First-principles data

Calculations on the reaction Ru(acac)3* + O* → Ru(acac)2* + CH3C(O)2CHC(CH3)O* on Ru(10-15) (acac: acetylacetonate) with harmonic transition-state theory on optB88-vdW//rev-vdW-DF2 (remark: the same calculation in rev-vdW-DF2 missed its lab check on barriers; the saddle is only one stage's, and another may be higher; the barrier may be far too high, as the path may not begin at the reactant's lowest pose; DFT didn't follow the whole path) yield a log10 of the forward rate constant in site⁻¹ s⁻¹ at 200 °C and unit coverages of -9.5, a log10 of the forward rate constant in site⁻¹ s⁻¹ at 300 °C and unit coverages of -5.7, a log10 of the forward rate constant in site⁻¹ s⁻¹ at 400 °C and unit coverages of -3.1 and a log10(k_rev/s⁻¹) at 300 °C, per site at unit coverages of -9.4.